Computed values

## NiAs-type MgSe (P63/mmc), (11-20) surface, 11.5 Å film
MS2 results
electron affinity (EA): 3.29 eV